* Co1 Pd1(101̄0) (space group R3̄m), film thickness 6.1 Å: DFT-PBE magnetization M 1.11 μB per atom